First-principles data

Formula; Case; Functional; Remark; Electric quadrupole coupling constant C_Q of the O-17 nucleus [MHz]
low-density amorphous InGaZnO₄ (5.53 g/cm³); "O atom (bonded to 2 In and 2 Zn; 2.81 Å from the defect) at an O vacancy (charge 0; the missing O was bonded to 2 In, 1 Ga and 1 Zn; nearest metals Ga at 1.4 Å, Zn at 1.6 Å, In at 2.5 Å, In at 2.9 Å and Ga at 3.1 Å)"; LAK on r2SCAN geometries; "such values missed their lab check; a learned potential made the glass"; -2.09